- a-InZnO (In:Zn = 1:3), O atom (neighbours Zn at 1.92 Å (which has 4 O), In at 2.09 Å (6 O), In at 2.15 Å (5 O)), non-defective cell, melt-quench realization 1: LAK ΔSCF on r2SCAN geometries (remark: not checked against measurements; a learned potential made the glass) ΔBE(O 1s) relative to the O mean in the defect-free film -0.66 eV
- amorphous InGaZnO4 of low density (4.75 g/cm³), O atom (neighbours Zn at 1.95 Å (which has 3 O), Zn at 2.09 Å (3 O), In at 2.15 Å (5 O), In at 2.18 Å (5 O); 2.77 Å from the defect) at an O vacancy holding one H (charge -1; as H on metal; the missing O was bonded to 1 In and 3 Zn; nearest metals Zn at 1.7 Å, In at 2.0 Å, Zn at 2.3 Å, Zn at 3.1 Å and Zn at 3.2 Å): LAK ΔSCF on r2SCAN geometries (remark: not checked against measurements; a learned potential made the glass; it may ionize in a larger cell; metals trap two of the electrons, and in HSE06 such forms are almost never as stable as charge +1; without the cell's charged background, about 0.2 eV higher per unit of positive charge) ΔBE(O 1s) relative to the O mean in the defect-free film 0.18 eV
- amorphous 1:1:4 indium-gallium-zinc oxide, O atom (neighbours Zn at 1.89 Å (which has 3 O), Zn at 2.05 Å (5 O), Zn at 2.06 Å (4 O), Zn at 2.15 Å (4 O); 2.86 Å from the defect) at an O vacancy (charge 0; the missing O was bonded to 4 Zn; nearest metals Zn at 1.7 Å, Zn at 1.8 Å, Zn at 2.0 Å, Zn at 2.1 Å and Zn at 2.8 Å): LAK ΔSCF on r2SCAN geometries (remark: not checked against measurements; a learned potential made the glass) ΔBE(O 1s) relative to the O mean in the defect-free film 0.14 eV
- bare (0001)-oriented ruthenium surface, O atom (bonded to H and C, and to Ru of the surface; donating an H bond to O) of intact adsorbed acetylacetone (enol), adsorption density 0.99 nm⁻²: PBEsol ΔSCF on r2SCAN+rVV10 geometries (remark: not checked against measurements) core-level O 1s binding-energy shift (relative to O bonded to H and C in gaseous Hacac, after adding the adsorbate-free surface's work function) -0.85 eV
- amorphous SiO2 on amorphous InGaZnO4 (model 2), O atom (bonded to 1 Si at 1.61 Å and 2 In at 2.17 to 2.22 Å; 0.5 Å into the amorphous InGaZnO4 from the interface) in a stack: r2SCAN ΔSCF on HSE06 geometries (remark: atoms' shifts narrowly missed their lab check; one small model of the interface) O 1s binding energy shift relative to the average inside the amorphous InGaZnO4 0.85 eV
- quartz (SiO2) (P3221), C–Cu complex (C_O–Cu_i), charge -1, atom: O with 1 Si at 1.57 Å and 1 Cu at 1.79 Å, 1.8 Å from the defect: PBEsol ΔSCF on r2SCAN geometries (remark: such values missed their lab check) O 1s core-level shift (CLS) referenced to the ideal bulk crystal -2.85 eV
- amorphous 2:3:1 indium-gallium-zinc oxide, O atom (neighbours Ga at 1.84 Å (which has 4 O), Ga at 1.86 Å (5 O), Zn at 1.92 Å (5 O)), non-defective cell, melt-quench realization 2: r2SCAN ΔSCF (remark: not checked against measurements; a learned potential made the glass) ΔBE(O 1s) relative to the O mean in the defect-free film -0.09 eV
- Ir(111)-(2×2) with 0.25 ML of O in fcc sites, O atom (bonded to C and Si, and to Ir of the surface) of intact adsorbed SiMe3(OMe), adsorption density 0.98 nm⁻²: RPBE ΔSCF on r2SCAN+rVV10 geometries (remark: not checked against measurements; a bond of the surface opens) core-level O 1s binding-energy shift (relative to O bonded to C and Si in gaseous SiMe3(OMe), after adding the adsorbate-free surface's work function) -0.30 eV
- Si2N2O on (001) silicon, O atom (bonded to 2 Si at 1.63 to 1.65 Å with an angle of 110°; 3.6 Å into the amorphous Si2N2O from the interface) in a stack: HSE06 ΔSCF (remark: atoms' shifts narrowly missed their lab check; one small model of the interface) O 1s binding energy shift relative to the average inside the amorphous Si2N2O -0.12 eV
- amorphous HfO2 on amorphous InGa3Zn2O8, O atom (bonded to 2 Ga at 1.83 to 1.84 Å and 1 In at 2.25 Å; 2.9 Å from the defect's centre; 5.0 Å into the amorphous InGa3Zn2O8 from the interface) at an O vacancy (charge 0; 2.5 Å into the amorphous InGa3Zn2O8 from the interface) in a stack: PBEsol ΔSCF on HSE06 geometries (remark: atoms' shifts narrowly missed their lab check; one small model of the interface) O 1s chemical shift from the average binding energy in the bulk-like region of the amorphous InGa3Zn2O8 in the absence of the defect 0.18 eV, initial-state component of the O 1s binding-energy shift, referenced to the average peak position inside the pristine a-InGa3Zn2O8 0.17 eV, total minus initial-state O 1s BE shift, both measured from the mean line inside the amorphous InGa3Zn2O8 with the defect absent 0.01 eV
- amorphous 3:1:2 indium-gallium-zinc oxide, O atom (neighbours Ga at 1.87 Å (which has 4 O), In at 2.17 Å (5 O), In at 2.17 Å (5 O); 2.91 Å from the defect) at an O vacancy (charge +2; the missing O was bonded to 1 In, 1 Ga and 2 Zn; nearest metals Zn at 2.3 Å, In at 2.7 Å, Zn at 2.7 Å, Ga at 2.9 Å and Ga at 3.3 Å): LAK ΔSCF on r2SCAN geometries (remark: not checked against measurements; a learned potential made the glass; without the cell's charged background, about 0.2 eV higher per unit of positive charge) ΔBE(O 1s) relative to the O mean in the defect-free film 0.28 eV
- amorphous Al2O3 on SnO(001), O atom (bonded to 3 Al at 1.74 to 1.99 Å; 4.6 Å into the amorphous Al2O3 from the interface) in a stack: HSE06 ΔSCF on HSE06+D3(BJ) geometries (remark: atoms' shifts narrowly missed their lab check; one small model of the interface; includes this model's interface dipole) O 1s BE shift (reference: mean peak position inside the SnO) 1.48 eV
- amorphous 5:1:6 indium-gallium-zinc oxide, O atom (neighbours Zn at 1.96 Å (which has 4 O), Ga at 1.99 Å (3 O), Zn at 2.00 Å (4 O), Zn at 2.09 Å (4 O); 3.05 Å from the defect) at an O vacancy (charge 0; the missing O was bonded to 1 In, 1 Ga and 1 Zn; nearest metals Ga at 1.5 Å, Zn at 1.7 Å, In at 2.4 Å, Zn at 3.2 Å and In at 3.7 Å): LAK ΔSCF on r2SCAN geometries (remark: not checked against measurements; a learned potential made the glass) ΔBE(O 1s) relative to the O mean in the defect-free film 0.23 eV
- zincite (ZnO), substitutional Ir impurity at the Zn site, charge +3, atom: O with 1 Ir at 1.88 Å and 3 Zn at 2.11 to 2.18 Å, 1.9 Å from the defect: HSE06 ΔSCF on r2SCAN geometries (remark: such values missed their lab check) O 1s core-level shift (CLS) referenced to the ideal bulk crystal 2.82 eV
- ZrO2/SiO2 on Si(001), mean line of the regular O atoms inside the amorphous ZrO2 in a stack: HSE06 ΔSCF (remark: one small model of the interface; includes this model's interface dipole) ΔEB(O 1s) relative to the average inside the amorphous SiO2 on the upper channel face -1.53 eV
- H–Si(100)(2×1) with one Si–H bond per dimer atom, O atom (in C2HF3O2; bonded to C, and to Si of the surface) of reacted CF3COOH (inserted into a surface Si-Si bond), adsorption density 0.85 nm⁻²: PBEsol ΔSCF on r2SCAN+rVV10 geometries (remark: not checked against measurements; other products may be lower) O 1s BE shift (reference: O attached to C in CF3COOH vapor) -2.68 eV
- rutile SnO2 (P42/mnm), vacancy on the O sublattice, charge 0, atom: O with 3 Sn at 2.07 to 2.08 Å, 2.9 Å from the defect: r2SCAN ΔSCF (remark: such values missed their lab check) O 1s core-level shift (CLS) referenced to the ideal bulk crystal -0.05 eV, initial-state contribution to the O 1s core-level shift relative to the perfect crystal 0.17 eV, core-hole screening component of the oxygen 1s XPS chemical shift vs. the defect-free crystal -0.22 eV
- bixbyite In2O3 (Ia-3), substitutional Au impurity at the In site, charge 0, on the In site with 6 O at 2.13 to 2.23 Å, atom: O with 3 In at 2.05 to 2.11 Å and 1 Au at 2.63 Å, 2.6 Å from the defect: HSE06 ΔSCF on r2SCAN geometries (remark: such values missed their lab check) O 1s core-level shift (CLS) referenced to the ideal bulk crystal -0.70 eV
- HfZrO4 (Pc), Au on Hf's site, polar orthorhombic phase, Hf and Zr in alternate (001) planes, charge -3, atom: O with 1 Au at 2.02 Å, 2 Zr at 2.05 to 2.50 Å, 1 Hf at 2.19 Å and 2 O at 2.44 to 2.48 Å, 2.0 Å from the defect: PBEsol ΔSCF on r2SCAN geometries (remark: such values missed their lab check) O 1s BE shift referenced to the same crystallographic site in the pristine host -0.13 eV, O 1s XPS chemical shift vs. the mean of all oxygen sites in the defect-free crystal -0.36 eV
- HfO2-on-SiO2 dielectric stack on the (110) surface of silicon, O atom (bonded to 2 Si at 1.61 to 1.67 Å with an angle of 139°; 3.3 Å from the defect's centre; 0.7 Å into the amorphous SiO2 from the Si/SiO2 interface at the channel's upper face) at a Si dangling bond (backed by three Si, a centre of the Pb family) (charge 0; spin moment 1 μB; 0.8 Å into the Si from the Si/SiO2 interface at the channel's upper face) in a stack: PBEsol ΔSCF on HSE06 geometries (remark: atoms' shifts narrowly missed their lab check; one small model of the interface; the mean of any spin-split line) O 1s core-level shift relative to the same atom in the defect-free structure -0.02 eV
- 4H-SiC slab with SiO2-covered polar surfaces, O atom (bonded to 2 Si at 1.60 to 1.64 Å with an angle of 143°; 3.0 Å from the defect's centre; 1.7 Å into the amorphous SiO2 from the interface at the C face (000-1) of 4H-SiC) at interstitial H (charge +1; at the interface at the C face (000-1) of 4H-SiC) in a stack: HSE06 ΔSCF (remark: atoms' shifts narrowly missed their lab check; one small model of the interface) O 1s chemical shift from the average binding energy in the bulk-like region of the amorphous SiO2 in the absence of the defect 0.45 eV
- amorphous 2:1:1 indium-gallium-zinc oxide, O atom (neighbours Ga at 1.87 Å (which has 4 O), Ga at 1.99 Å (4 O), Zn at 2.06 Å (4 O), Zn at 2.12 Å (4 O); 2.55 Å from the defect) at an O vacancy holding one H (charge +1; as H on metal; the missing O was bonded to 2 In, 1 Ga and 1 Zn; nearest metals In at 2.1 Å, Zn at 2.2 Å, In at 2.2 Å, Ga at 2.5 Å and Zn at 3.0 Å): r2SCAN ΔSCF (remark: not checked against measurements; a learned potential made the glass; without the cell's charged background, about 0.2 eV higher per unit of positive charge) ΔBE(O 1s) relative to the O mean in the defect-free film 0.87 eV
- amorphous HfO2 with 6.7 OH per nm², O atom (in CH3O3S; bonded to S, and to Hf of the surface; one of 2 alike) of reacted MeSO3H (split into CH3O3S (on Hf) and H (on O)), coverage 0.84 per nm²: PBEsol ΔSCF on r2SCAN+rVV10 geometries (remark: not checked against measurements; one small patch, and a learned potential made the glass; other products may be lower) O 1s core-level shift vs. S-bonded O in gaseous MeSO3H -2.30 eV
- monoclinic ZrO2, substitutional Ca impurity at the Zr site, charge -2, atom: O with 2 Zr at 1.97 to 2.06 Å and 1 Ca at 2.22 Å, 2.2 Å from the defect: PBEsol ΔSCF on r2SCAN geometries (remark: such values missed their lab check) O 1s BE shift referenced to the same crystallographic site in the pristine host -0.83 eV, O 1s XPS chemical shift vs. the mean of all oxygen sites in the defect-free crystal -1.06 eV